Computed values

formula & space group & case & method & remark & result \\
\hline
SiHBr(a) → SiH(a) + Br(a) on the Mo(321) facet & - & - & harmonic transition-state theory on rev-vdW-DF2 & this method missed its lab check on barriers; no saddle, as the path falls straight to the products & log10(k$_f$/s⁻¹) at 200 °C 10.8; log10 of the reverse reaction rate per site in s⁻¹ at unit coverages and 300 °C 0.6 \\
β-Si3N4 & P63/m & Al on Si's site next to Si on N's site, in its lowest form at each charge & r2SCAN meta-GGA & not checked against measurements & lowest principal value of the elastic dipole tensor for q = +2, E$_F$ = E$_{VBM}$ (positive = expansive) 2.0 eV; middle principal elastic dipole moment at charge +2, Fermi level at VBM (sign convention: positive expands the crystal) 9.2 eV; maximum eigenvalue of the elastic dipole tensor P$_{ij}$ for q = +2 and E$_F$ = E$_{VBM}$ (positive = expansive) 34.1 eV \\
the reaction HCOOH* → HCOO* + H* on Ir(111) precovered with 3.1 acac per nm² & - & 1.61 nm² cell, acac: acetylacetonate & optB88-vdW//rev-vdW-DF2 & the same calculation in rev-vdW-DF2 missed its lab check on clean surfaces' barriers; the layer has a lower arrangement that the search missed; counts from the reactant's rearranged layer; the top may be too high, as its layer is in a higher form than the reactant's; the search may have missed a lower arrangement of the layer; any barrier to entering the layer is left out & transition-state energy relative to the gas-phase reactant 0.15 eV \\
dimolybdenum carbide & Pbcn & substitutional Ag on the Mo site (Ag$_{\mathrm{Mo}}$), Δμ$_i$ ≤ 0 and vacancy E$_f$ ≥ 0 as the only bounds on the rich limits, no limits from other compounds & optB86b-vdW on r2SCAN geometries & not checked against measurements & solution energy of Ag under Mo-rich conditions, relative to bulk Ag 2.82 eV; solution energy of Ag under C-rich conditions, relative to bulk Ag 2.54 eV \\